We ran r²SCAN+rVV10 on C15H8ClN2O3Re (C2/m, #12) and found that its calculated energy gap is 2.30 eV. We ran DFT-HSE06 on CsI2Br (Pnma) and found that its calculated energy gap is 2.82 eV. We ran DFT-r2SCAN on La3Pt4Al2 (C2/m) and found that its calculated energy gap is 0.00 eV. We ran DFT-HSE06 on Mn3Ga2Cr12Se24 (I-4m2) and found that its calculated energy gap is 0.98 eV. We ran DFT-r2SCAN on Ba2Cu2Cm2Ti2O11 (P4/mmm) and found that its calculated energy gap is 0.34 eV. When Sr(N3)2 (Fddd) is calculated with DFT-HSE06, the calculated energy gap is 4.96 eV. When As1 Cl6 Na1 Rb2 (I4/m, #87) is calculated with DFT-HSE06, the calculated energy gap is 4.06 eV. We ran DFT-HSE06 on P1 Rb1 S4 Sr1 (P2_1/m, #11) and found that its calculated energy gap is 3.68 eV. When Ni2Pt3Cu4 (C2/m) is calculated with DFT-r2SCAN, the calculated energy gap is 0.00 eV. When Gd1 O6 Pb2 Ta1 (C2/m, #12) is calculated with DFT-HSE06, the calculated energy gap is 2.96 eV. When Ag5 Ga2 Zn1 (Pbam, #55) is calculated with DFT-r2SCAN, the calculated energy gap is 0.00 eV. When Au1 I3 Tl1 (C2/m, #12) is calculated with DFT-HSE06, the calculated energy gap is 0.97 eV. When Zr3Ni7P4 (C2/m) is calculated with DFT-HSE06, the calculated energy gap is 0.00 eV. When C15H14ClN (Cc, #9) is calculated with DFT-HSE06, the calculated energy gap is 3.40 eV. When CeAg3Br8 (R-3m) is calculated with r²SCAN+rVV10, the calculated energy gap is 0.00 eV. We ran DFT-HSE06 on Ni2 O6 Sr1 Te1 (R3, #146) and found that its calculated energy gap is 3.58 eV. We ran DFT-HSE06 on Cl5 Cs2 O1 Re1 (I4mm, #107) and found that its calculated energy gap is 2.15 eV. We ran DFT-HSE06 on Fr2NaIrF6 (Fm-3m) and found that its calculated energy gap is 4.42 eV. When Li14 O14 Rb2 Sn3 (Immm, #71) is calculated with DFT-HSE06, the calculated energy gap is 5.14 eV. We ran DFT-HSE06 on K1 Te4 Tl2 U1 (P2/m, #10) and found that its calculated energy gap is 0.00 eV. When As1 Ni1 S1 (Pca2_1, #29) is calculated with DFT-HSE06, the calculated energy gap is 0.00 eV. When Nb4 O5 (P4_2/nmc, #137) is calculated with DFT-HSE06, the calculated energy gap is 0.87 eV. When Ca1 Li4 N2 (I4_1/amd, #141) is calculated with DFT-r2SCAN, the calculated energy gap is 1.75 eV. We ran DFT-HSE06 on (NH4)2Zn(H2P2O7)2·2H2O (P-1) and found that its calculated energy gap is 7.18 eV.